Computed values

A Zn atom (bonded to 4 O; 3.78 Å from the defect) at interstitial H (charge -1; as H on metal; nearest metals Zn at 1.6 Å, Zn at 1.8 Å, Zn at 3.3 Å, Ga at 3.4 Å and Ga at 3.7 Å) in low-density a-InGaZnO₄ (ρ = 5.24 g/cm³) was studied in HSE06 on r2SCAN geometries (remark: such values missed their lab check; a learned potential made the glass; usually not the lowest form at this charge), where its quadrupole coupling C_Q of ⁶⁷Zn equals -29.5 MHz.